DFT results

the reaction RuCl2(CO)3* + AlH2* → RuCl(CO)3* + AlH2Cl* on Ru(0001) by r2SCAN+rVV10//rev-vdW-DF2 (remark: the same calculation in rev-vdW-DF2 missed its lab check; the barrier may be too low, as DFT didn't follow the whole path) → reaction barrier referenced to the separately adsorbed reactants 0.27 eV
the reaction AlI* + H* → Al* + HI* on Mo(111) by r2SCAN+rVV10//rev-vdW-DF2 (remark: the same calculation in rev-vdW-DF2 missed its lab check; only an estimate, as no saddle converged) → reaction barrier referenced to the separately adsorbed reactants 2.36 eV